According to rev-vdW-DF2, TiBr<sub>4</sub> on Si-terminated C54-TiSi<sub>2</sub>(111) (remark: this method missed its lab check; some starts fell apart, so it may be short-lived) has an adsorption energy ΔE<sub>ads</sub> (exothermic negative) of -0.99 eV and a reaction energy of formation from solid titanium, gaseous HBr and gaseous H<sub>2</sub> of -5.88 eV.

According to RPBE-D3//r²SCAN+rVV10, AlMe3 adsorbed on AlN(10-10), with one F on each top Al and one H on each top N (coverage 1.08 per nm², intact) (remark: not checked against measurements; counts from the monomer, though the vapour can be largely dimers) has an adsorbate binding energy E<sub>b</sub> (more negative = stronger binding) of -0.73 eV.

At the RPBE//rev-vdW-DF2 level, SiHF<sub>3</sub> adsorbed on the Ir(211) surface (remark: the same calculation in rev-vdW-DF2 missed its lab check) shows an adsorption energy ΔE<sub>ads</sub> (exothermic negative) of 0.15 eV and a formation energy relative to HF(g), SiH<sub>4</sub>(g) and H<sub>2</sub>(g) of -3.37 eV.

According to RPBE-D3//r²SCAN+rVV10, AlCl3 on the bare p(2×2)-reconstructed Ge(100) surface with buckled dimers (undissociated, 0.78 molecules/nm²) (remark: the same calculation in r2SCAN+rVV10 missed its lab check; counts from the monomer, though the vapour can be largely dimers) has an adsorbate binding energy E<sub>b</sub> (more negative = stronger binding) of -1.48 eV.

At the HSE06-D3//r²SCAN+rVV10 level, Zr(NEtMe)4 adsorbed on hydroxylated monoclinic ZrO2(-111), with 4.5 bridging OH per nm² (molecularly adsorbed at 0.75 per nm²) (remark: not checked against measurements; a bond of the surface opens) shows an adsorbate binding energy E<sub>b</sub> (more negative = stronger binding) of -2.49 eV.

According to r²SCAN+rVV10, iPrOH adsorbed on bare NiSi(010), in the setting Pnma, whose b is the shortest axis (molecularly adsorbed at 0.89 per nm²) (remark: not checked against measurements; the thin slab distorts; the surface is metastable, as it has a lower form) has an adsorbate binding energy E<sub>b</sub> (more negative = stronger binding) of -1.28 eV.

According to r²SCAN+rVV10, HF on the InP(100) 2×2 reconstruction, P-dimer terminated, one H per dimer (molecularly adsorbed at 0.72 per nm²) (remark: not checked against measurements) has an adsorbate binding energy E<sub>b</sub> (more negative = stronger binding) of -0.38 eV.

At the ωB97M-V//r²SCAN+rVV10 level, HCl on an a-Ta<sub>2</sub>O<sub>5</sub> surface with an OH density of 4.7 nm⁻² (molecularly adsorbed at 0.79 per nm²) (remark: not checked against measurements; one small patch, and a learned potential made the glass; the surface is metastable, as it has a lower form; at best metastable, as a reacted form is lower in r2SCAN+rVV10) shows an adsorbate binding energy E<sub>b</sub> (more negative = stronger binding) of -0.45 eV.

At the vdW-DF2 level, SiH3 adsorbed on bare Co(0001) (coverage 1.19 per nm², intact) (remark: the same calculation in r2SCAN+rVV10 missed its lab check) shows an adsorbate binding energy E<sub>b</sub> (more negative = stronger binding) of -2.16 eV.

At the ωB97M-V//r²SCAN+rVV10 level, BuPO3H2 adsorbed on Si0.5Ge0.5(100)-(2×1), with one H on each dimer atom (molecularly adsorbed at 0.41 per nm²) (remark: not checked against measurements; one random arrangement of the alloy; at best metastable, as a reacted form is lower in r2SCAN+rVV10) shows an adsorbate binding energy E<sub>b</sub> (more negative = stronger binding) of -0.81 eV.

According to r²SCAN+rVV10//rev-vdW-DF2, adsorbed Zn(C<sub>2</sub>H<sub>5</sub>)(acac) on the nickel (111) surface (acac: acetylacetonate) (remark: the same calculation in rev-vdW-DF2 missed its lab check; some starts fell apart, so it may be short-lived) has an adsorption energy ΔE<sub>ads</sub> (exothermic negative) of -2.47 eV and a formation energy referenced to solid Zn and gas-phase CH<sub>4</sub>, H<sub>2</sub>O and H<sub>2</sub> of 5.40 eV.

According to ωB97M-V//r²SCAN+rVV10, H<sub>2</sub>O adsorbed on the clean m-WO<sub>3</sub>(001) surface (molecularly adsorbed at 0.92 per nm²) has an adsorbate binding energy E<sub>b</sub> (more negative = stronger binding) of -1.17 eV.